| formula | space group | system | functional | result |
|---|---|---|---|---|
| Bi2O2Te (bismuth oxytelluride) | I4/mmm, #139 | (101) surface plane, 11.4 Å thin film | GGA-PBEsol | mean nearest-neighbour distance 2.403 Å; vertical distance between the film's topmost and bottommost nuclei 9.692 Å; minimum nearest-neighbour distance 2.162 Å |
| MnRh | Pm-3m | (110) surface, 4.2 Å film | DFT-LDA | mean nearest-neighbour distance 2.496 Å; vertical distance between the film's topmost and bottommost nuclei 2.220 Å; minimum nearest-neighbour distance 2.496 Å |
| Hf4Al2CN | P-3m1, #164 | (11-20) surface plane, 8.0 Å thin film | GGA-PBEsol | mean nearest-neighbour distance 2.306 Å; vertical distance between the film's topmost and bottommost nuclei 6.388 Å; minimum nearest-neighbour distance 2.076 Å |
| ScBS3 | I-4m2 | (100) surface, 5.1 Å film | GGA-PBEsol | mean nearest-neighbour distance 2.067 Å; vertical distance between the film's topmost and bottommost nuclei 5.152 Å; minimum nearest-neighbour distance 1.838 Å |
| CdSb4 | P2_1/c, #14 | (001) surface plane, 13.6 Å thin film | GGA-PBE | mean nearest-neighbour distance 2.851 Å; vertical distance between the film's topmost and bottommost nuclei 11.73 Å; minimum nearest-neighbour distance 2.816 Å |
| WSeTe | R3m | sheet, 1 layer | PBE+D3(BJ) | mean nearest-neighbour distance 2.606 Å; vertical height h between the lowest and highest atoms 3.513 Å; a-axis length 3.396 Å |
| Na4ZrCO6 | C2 | (100) surface, 4.7 Å film | GGA-PBE | mean nearest-neighbour distance 1.831 Å; vertical distance between the film's topmost and bottommost nuclei 3.109 Å; minimum nearest-neighbour distance 1.287 Å |
| orthorhombic copper monotelluride | - | isolated sheet, 1 layer thick | r²SCAN+D3(BJ) | mean nearest-neighbour distance 2.586 Å; vertical height h between the lowest and highest atoms 3.828 Å; a-axis length 3.256 Å; b-axis length 3.935 Å |
| ordered Sc0.5Ga0.5N | P3m1, #156 | (11-20) surface plane, 8.4 Å thin film | GGA-PBE | mean nearest-neighbour distance 1.975 Å; vertical distance between the film's topmost and bottommost nuclei 7.070 Å; minimum nearest-neighbour distance 1.869 Å |
| L12 LaPb3 | Pm-3m, #221 | (111) surface plane, 8.6 Å thin film | GGA-PBE | mean nearest-neighbour distance 3.442 Å; vertical distance between the film's topmost and bottommost nuclei 5.903 Å; minimum nearest-neighbour distance 3.348 Å |
| WGeSi | I4mm, #107 | (110) surface plane, 4.6 Å thin film | GGA-PBE | mean nearest-neighbour distance 2.538 Å; vertical distance between the film's topmost and bottommost nuclei 3.050 Å; minimum nearest-neighbour distance 2.483 Å |
| Hf4N3 | I4/mmm, #139 | (100) surface plane, 4.5 Å thin film | GGA-PBEsol | mean nearest-neighbour distance 2.206 Å; vertical distance between the film's topmost and bottommost nuclei 2.481 Å; minimum nearest-neighbour distance 2.160 Å |
| HfZrCu | I4mm, #107 | (100) surface plane, 9.5 Å thin film | GGA-PBEsol | mean nearest-neighbour distance 2.749 Å; vertical distance between the film's topmost and bottommost nuclei 7.694 Å; minimum nearest-neighbour distance 2.708 Å |
| Ta2WMo2 | Fmmm | (010) surface, 4.6 Å film | GGA-PBEsol | mean nearest-neighbour distance 2.607 Å; vertical distance between the film's topmost and bottommost nuclei 2.325 Å; minimum nearest-neighbour distance 2.494 Å |
| AuCuSn2 | - | (10-10) film, about 7 Å thick, with Sb for the outermost Sn | GGA-PBEsol | mean nearest-neighbour distance 2.615 Å; vertical height h between the lowest and highest atoms 5.953 Å; distance from a substituted site to the nearest host atom in the film 2.687 Å |
| ordered Hf0.5Ti0.5N | P-6m2, #187 | (11-20) surface plane, 4.5 Å thin film | DFT-LDA | mean nearest-neighbour distance 1.991 Å; vertical distance between the film's topmost and bottommost nuclei 2.934 Å; minimum nearest-neighbour distance 1.909 Å |
| CsCl-type CoFe | - | (110) surface plane, 7.9 Å thin film | GGA-PBEsol | mean nearest-neighbour distance 2.390 Å; vertical distance between the film's topmost and bottommost nuclei 6.021 Å; minimum nearest-neighbour distance 2.344 Å |
| CuPt-ordered In2SbAs | R3m | (11-20) surface, 9.1 Å film | GGA-PBE | mean nearest-neighbour distance 2.715 Å; vertical distance between the film's topmost and bottommost nuclei 7.761 Å; minimum nearest-neighbour distance 2.659 Å |
| Mg2SnZn3S3Se3 | P31m, #157 | (10-10) surface plane, 12.1 Å thin film | GGA-PBE | mean nearest-neighbour distance 2.435 Å; vertical distance between the film's topmost and bottommost nuclei 11.39 Å; minimum nearest-neighbour distance 2.296 Å |
| NiAu | C2/m, #12 | (001) surface plane, 4.3 Å thin film | GGA-PBEsol | mean nearest-neighbour distance 2.505 Å; vertical distance between the film's topmost and bottommost nuclei 2.804 Å; minimum nearest-neighbour distance 2.407 Å |
| NbAs (niobium arsenide) | I4_1md, #109 | (100) surface plane, 5.2 Å thin film | GGA-PBEsol | mean nearest-neighbour distance 2.551 Å; vertical distance between the film's topmost and bottommost nuclei 3.650 Å; minimum nearest-neighbour distance 2.447 Å |
| Ga5PAs2Sb2 | R3m, #160 | (11-20) surface plane, 4.1 Å thin film | r²SCAN | mean nearest-neighbour distance 2.431 Å; vertical distance between the film's topmost and bottommost nuclei 3.014 Å; minimum nearest-neighbour distance 2.281 Å |
| VCoSi | Pnma, #62 | (010) surface plane, 5.3 Å thin film | GGA-PBEsol | mean nearest-neighbour distance 2.269 Å; vertical distance between the film's topmost and bottommost nuclei 3.950 Å; minimum nearest-neighbour distance 2.197 Å |
| chalcopyrite cadmium silicon arsenide | I-42d, #122 | (110) surface plane, 8.5 Å thin film | GGA-PBE | mean nearest-neighbour distance 2.430 Å; vertical distance between the film's topmost and bottommost nuclei 7.420 Å; minimum nearest-neighbour distance 2.282 Å |
| GdPd2P2 | I4/mmm, #139 | (100) surface plane, 8.2 Å thin film | GGA-PBE | mean nearest-neighbour distance 2.451 Å; vertical distance between the film's topmost and bottommost nuclei 6.380 Å; minimum nearest-neighbour distance 2.172 Å |
| GeSiO4 | Cmmm | (010) surface, 9.2 Å film | r²SCAN | mean nearest-neighbour distance 1.794 Å; vertical distance between the film's topmost and bottommost nuclei 8.408 Å; minimum nearest-neighbour distance 1.695 Å |
| CrB-type calcium monosilicide | - | (001) surface plane, 7.7 Å thin film | GGA-PBEsol | mean nearest-neighbour distance 2.728 Å; vertical distance between the film's topmost and bottommost nuclei 6.204 Å; minimum nearest-neighbour distance 2.364 Å |
| 3R-zirconium dichloride | R3m, #160 | isolated sheet, 3-layer-thick film | PBE+D3(BJ) | mean nearest-neighbour distance 2.590 Å; vertical height h between the lowest and highest atoms 16.33 Å; average interlayer spacing 6.449 Å |
| Al3As2Sb | P3m1, #156 | (11-20) surface plane, 4.1 Å thin film | GGA-PBEsol | mean nearest-neighbour distance 2.444 Å; vertical distance between the film's topmost and bottommost nuclei 2.978 Å; minimum nearest-neighbour distance 2.402 Å |
| SnZnTeSe | R3m, #160 | isolated sheet, 2-layer-thick film | rev-vdW-DF2 | mean nearest-neighbour distance 2.701 Å; vertical height h between the lowest and highest atoms 28.05 Å; average interlayer spacing 15.25 Å |
| Mg2PBr | R3m, #160 | (11-20) surface plane, 16.9 Å thin film | GGA-PBE | mean nearest-neighbour distance 2.487 Å; vertical distance between the film's topmost and bottommost nuclei 15.61 Å; minimum nearest-neighbour distance 2.373 Å |
| rocksalt tantalum carbide | - | (001) surface plane, 8.9 Å thin film | r²SCAN | mean nearest-neighbour distance 2.129 Å; vertical distance between the film's topmost and bottommost nuclei 6.798 Å; minimum nearest-neighbour distance 2.034 Å |